PW6B95-D3(BJ)//ωB97X-D3(BJ) run on the reactant complex of the gas-phase reaction Hf(CH3)2Cp2 + Si(O)(OSiH3)3 → Hf(CH2)(CH3)Cp2 + Si(OH)(OSiH3)3, doublet; second reactant: a molecular model of a non-bridging oxygen, which is an Si-O radical; surface modeled: silica (remark: not checked against measurements) finished: enthalpy at 298 K relative to the separated reactants = -51.9 kJ/mol
PBEsol ΔSCF on HSE06 geometries run on GeO₂ on (111) germanium, Ge atom (bonded to 4 Ge at 2.39 to 2.43 Å; 2.0 Å into the Ge from the interface) in a stack (remark: atoms' shifts narrowly missed their lab check; one small model of the interface) finished: core-level Ge 2p binding-energy shift (relative to the mean line inside the Ge) = -0.26 eV, initial-state part of the Ge 2p shift (relative to the mean line inside the Ge) = -0.29 eV, final-state (screening) part of the Ge 2p shift (relative to the mean line inside the Ge) = 0.03 eV